First-principles data

Mg2CdZnO4 (Cm, #8) was studied in DD-r2SCANH, where its computed electronic band gap equals 4.2 eV.